Computed values

[BLYP] BaCa2MgSi2O8 in P-3: calculated minimum direct band gap = 5.108 eV